Calculated properties

At the DFT-PBE level, the (11-20) surface of CoNiSi4 [R-3m] (3.8 Å film) (remark: doubtful: it includes the strain energy of another functional's geometry) shows a surface energy of 1.53 J/m².
At the DFT-PBEsol level, Zr3Si3N8 [No. 146] shows an elastic constant C33 of 349.1 GPa, an elastic constant C44 of 66.79 GPa, a highest zone-centre vibration of the computed cell of 886.4 cm⁻¹, a Poisson's ratio (Hill average) of 0.303, a longitudinal speed of sound in a polycrystal of 7.306 km/s and a transverse speed of sound in a polycrystal of 3.886 km/s.
According to DFT-PBEsol, a (001)-oriented surface of ordered In0.5Ga0.5Bi [No. 115] (slab thickness = 14.4 Å) has a calculated band gap of 0.00 eV.
At the DFT (r2SCAN) level, ordered Mg0.25Cd0.25Zn0.125Hg0.375Te [No. 8] shows a density of 5.976 g/cm³, a mean distance to the nearest neighbour of 2.768 Å, a lattice constant a of 12.93 Å, a lattice constant b of 9.184 Å, a lattice constant c of 9.178 Å and a β of the conventional cell of 90.03 °.
At the DFT-PBEsol level, Li3VS4 [No. 215] shows a hole mass (harmonic mean over directions) of 1.836 m_e.
According to hybrid DFT (HSE06), the neutral tellurium vacancy (next to 1 Cd and 3 Zn) in ordered Cd0.5Zn0.5Te [No. 156] (36-atom simulation cell) has a calculated widest gap near the Fermi level of 1.730 eV and a calculated gap between filled and empty levels of 1.730 eV.
According to DFT (r2SCAN), a (11-20)-oriented surface of GaAlBAs3 [No. 156] (slab thickness = 7.7 Å) has an ionization potential of 5.33 eV.
At the DFT-PBEsol level, the (010) surface of Si3GeC2 [Cc] (5.0 Å film) shows a work function of 5.10 eV.